unsupported 5-cation-layer (111) slab cleaved from ferroelectric o-HfO2 (Pca21), polar c axis, +1.5% in-plane biaxial strain, 1 OH⁻ on the P+ face and 1 H⁺ on the P− face per 46 Å²; r2SCAN+rVV10 (remark: not checked against measurements); polar displacement at the film center normalized to the bulk value (along the bulk polar direction): 105 %; in-plane cation–anion polar displacement magnitude δ∥ at the film center: 0.231 Å; cation off-centering with respect to the anion sublattice in the middle of the film, toward the positive face: 0.173 Å
unsupported 6-cation-layer (001) slab cleaved from ferroelectric o-Hf0.5Zr0.5O2 (Pca21), [001] polar axis, Hf and Zr on alternating atomic planes, adsorption of 4 H2O per face plus transfer of 1 H⁺ from the positive to the negative face in each 26 Å² cell; r2SCAN+rVV10 (remark: not checked against measurements); polar displacement at the film center normalized to the bulk value (along the bulk polar direction): 108 %; in-plane cation–anion polar displacement magnitude δ∥ at the film center: 0.006 Å; cation off-centering with respect to the anion sublattice in the middle of the film, toward the positive face: 0.313 Å
unsupported 8-cation-layer (110) slab cleaved from ferroelectric o-ZrO2 (Pca21), polar axis ∥ c, double-sided H2O adsorption at 4 per 37 Å² per face; r2SCAN+rVV10 (remark: not checked against measurements); polar displacement at the film center normalized to the bulk value (along the bulk polar direction): 94 %; in-plane cation–anion polar displacement magnitude δ∥ at the film center: 0.273 Å; unsigned cation–anion polar displacement along the film normal at mid-thickness: 0.000 Å